Computed values

With r²SCAN+rVV10, we obtain for R-3c TeO3(01-12) on P21 Te2O5(001) a work of separation W_sep of 2.28 J m⁻², a d_min (film–substrate) of 1.94 angstrom and an interfacial dipole energy of 2.07 eV. With r²SCAN+rVV10, we obtain for Fm-3m MgO(100) on Fm-3m CsF(100) a work of separation W_sep of 0.457 J m⁻², a d_min (film–substrate) of 2.24 angstrom and an interfacial dipole energy of 2.56 eV.